First-principles data

CuCdGaS3(010) surface (space group Cm), 3.8 Å film by LDA -> electron affinity 3.85 eV
InAl4As3Sb2(010) surface (space group Cm), 8.4 Å film by HSE06 -> electron affinity 3.94 eV
Ca2B2SiO7(100) surface (space group P-42_1m), 7.1 Å film by r2SCAN -> electron affinity 0.87 eV
CsRbPdS2 (space group Imm2), (100) surface, 11.0 Å film by r2SCAN -> electron affinity 1.92 eV
KN3(11-20) surface (space group R-3m), 8.3 Å film by r2SCAN -> electron affinity 0.58 eV
CdI2-type SiS2 (space group P-3m1), sheet, 1 layer by rVV10 -> electron affinity 5.26 eV
RbNiBr3(10-10) surface (space group P6_3/mmc), 12.5 Å film by r2SCAN (remark: not the ground state) -> electron affinity 3.64 eV
ordered W0.5Mo0.5S2 (space group Cmm2), two-dimensional (2D) nanosheet, 4 layers by LDA -> electron affinity 4.53 eV
W3Mo2S5Se5 (space group Cm), two-dimensional (2D) nanosheet, 2 layers by r2SCAN+D3(BJ)-ATM (remark: doubtful) -> electron affinity 3.90 eV
HfSn2S3Se3, neutral tin antisite on the selenium site (Sn_Se) (next to 2 Hf and 1 Sn) in a sheet, 27-atom cell by HSE06 (remark: doubtful) -> electron affinity 5.24 eV
HfZrS2Se2 (space group C2/m), two-dimensional (2D) nanosheet, 3 layers by optB88-vdW -> electron affinity 5.43 eV
Ag3Te(311) surface (space group Pm-3m), 7.7 Å film by MS-PBEl -> electron affinity 4.80 eV
BaIrP(001) surface (space group Cmce), 7.7 Å film by HSE06 -> electron affinity 3.65 eV
In3GaSe3S (space group Pm), two-dimensional (2D) nanosheet, 2 layers by rVV10 (remark: doubtful) -> electron affinity 4.89 eV
CaCO3-IIIb (space group P-1), (100) surface, 8.7 Å film by HSE06 -> electron affinity 0.87 eV
alpha-YSF(100) surface, 3.7 Å film by r2SCAN -> electron affinity 3.13 eV